First-principles data

When Al on C's site next to B on C's site in C (Fd-3m) (in its lowest form at each charge) is calculated with HSE06, the donor level (+1/0) above Ev is 0.03 eV, the pressure coefficient of the energy separation from the VBM up to the (+1/0) level is 2 meV/GPa and the shift per unit pressure of the (+1/0) trap depth measured from the conduction band edge, EC − ET is 4 meV/GPa.
When rhenium at the zirconium position in monoclinic zirconium oxide (P21/c) (net spin 2 μB at charge +1 and 3 μB at charge 0) is calculated with r2SCAN (remark: this method missed its lab check), the donor level (+1/0) above Ev is 2.43 eV and the donor ionization energy (+1/0) is 1.73 eV.
We ran r2SCAN on oxygen interstitial (O_i) in a-In-Ga-Zn-O with In:Ga:Zn = 3:1:1 (at a site where it rests at charge 0 as a peroxide ion, with O bonded to Zn at 1.96 Å, In at 2.22 Å, In at 2.26 Å, and O bonded to Ga at 2.03 Å, Zn at 2.05 Å, In at 2.59 Å) (remark: a learned potential made the glass; not checked against measurements, and a related check on crystals missed; one site in one model) and found that its transition level (0/−2) above Ev is 0.51 eV.
We ran DD-r2SCAN on rhenium at the silicon position in beta-silicon nitride (net spin 0 μB at charge -1 and 1 μB at charge -2, in a metastable form at charge -2) (remark: one charge is never the lowest (negative U)) and found that its double acceptor level (−1/−2) above Ev is 5.56 eV and its double acceptor level (−1/−2) below Ec is 1.39 eV.
We ran HSE06 on a pair made of fluorine at the oxygen position and nitrogen at the oxygen position in hafnium dioxide (HfO2) (Pca21) (in its lowest form at each charge) (remark: its two charges lie on unlike sites or axes; not checked against measurements) and found that its donor level (+1/0) above Ev is 1.75 eV, its pressure coefficient of the energy separation from the VBM up to the (+1/0) level is -2 meV/GPa and its shift per unit pressure of the (+1/0) trap depth measured from the conduction band edge, EC − ET is 11 meV/GPa.
When In on Mo's site in free-standing monolayer 2H-MoS2 is calculated with dielectric-dependent range-separated hybrid r2SCAN (remark: such values missed their lab check), the donor level (+1/0) above Ev is 0.45 eV, the donor ionization energy (+1/0) is 2.30 eV, the ε(+1/0) vs. vacuum is -6.21 eV, the acceptor ionization energy (0/−1) is 1.64 eV, the acceptor level (0/−1) below Ec is 1.11 eV and the ε(0/-1) vs. vacuum is -5.02 eV.
We ran r2SCAN+rVV10 on Sb-for-Sn substitution in a freestanding 1T-phase SnSe2 monolayer (remark: such values missed their lab check) and found that its donor level (+1/0) above Ev is 0.39 eV, its donor ionization energy (+1/0) is 0.71 eV, its ε(+1/0) vs. vacuum is -5.94 eV, its acceptor ionization energy (0/−1) is 0.97 eV, its acceptor level (0/−1) below Ec is 0.13 eV and its ε(0/-1) vs. vacuum is -5.37 eV.
When interstitial gallium in wurtzite gallium(III) nitride (P63mc) (net spin 1 μB at charge +2 and 0 μB at charge +1) is calculated with r2SCAN (remark: this method missed its lab check), the double donor level (+2/+1) above Ev is 1.52 eV and the double donor level (+2/+1) below Ec is 0.85 eV.